First-principles data

DFT-HSE06 gives substitutional tungsten on the hafnium site in monoclinic hafnium(IV) oxide in P2_1/c, #14 (net spin 2 μB at charge -2 and 1 μB at charge -3, in a metastable form at charge -2) (remark: one charge is never the lowest (negative U); the same atoms are lower as another defect) a mass-weighted displacement ΔQ between the charge states (-2/-3) of 8.88 amu^½ Å and a largest displacement of an atom between the charge states (-2/-3) of 1.20 Å. DFT-r2SCAN gives a substitutional gold atom in elemental silicon (Si) (net spin 2 μB at charge +1 and 1 μB at charge 0) (remark: the spin is unsure) a mass-weighted displacement ΔQ between the charge states (+1/0) of 1.49 amu^½ Å and a largest displacement of an atom between the charge states (+1/0) of 0.09 Å. DFT-r2SCAN predicts that gold at an interstitial site in 4H-carborundum (net spin 1 μB at charge +2 and 0 μB at charge +1, in a metastable form at charge +1) has a mass-weighted displacement ΔQ between the charge states (+2/+1) of 1.36 amu^½ Å and a largest displacement of an atom between the charge states (+2/+1) of 0.10 Å. HISS gives the vacancy-vacancy pair (V_{Ga}–V_{N}) in gallium mononitride (GaN) (net spin 0 μB at charge 0 and 1 μB at charge -1) a mass-weighted displacement ΔQ between the charge states (0/-1) of 8.19 amu^½ Å and a largest displacement of an atom between the charge states (0/-1) of 0.56 Å. DFT-HSE06 gives substitutional iron on the silicon site in beta-trisilicon tetranitride in P6_3/m, #176 (net spin 4 μB at charge 0 and 5 μB at charge -1) (remark: the spin is unsure; may be a broken-symmetry spin state) a mass-weighted displacement ΔQ between the charge states (0/-1) of 0.95 amu^½ Å and a largest displacement of an atom between the charge states (0/-1) of 0.09 Å. DFT-r2SCAN gives fluorine at an interstitial site in baddeleyite (zirconium(IV) oxide) (net spin 1 μB at charge 0 and 0 μB at charge -1, in a metastable form at charge 0) a mass-weighted displacement ΔQ between the charge states (0/-1) of 2.60 amu^½ Å and a largest displacement of an atom between the charge states (0/-1) of 0.24 Å. DFT-r2SCAN gives Sb on Ga's site in InGaZnO4 in P2/m (with its cations ordered, net spin 0 μB at charge +2 and 1 μB at charge +1) (remark: one charge is never the lowest (negative U)) a mass-weighted displacement ΔQ between the charge states (+2/+1) of 3.17 amu^½ Å and a largest displacement of an atom between the charge states (+2/+1) of 0.20 Å. DFT-HSE06 predicts that substitutional palladium on the aluminum site in alpha-aluminum(III) oxide in R-3c, #167 (net spin 1 μB at charge 0 and 2 μB at charge -1) has a mass-weighted displacement ΔQ between the charge states (0/-1) of 1.63 amu^½ Å and a largest displacement of an atom between the charge states (0/-1) of 0.13 Å.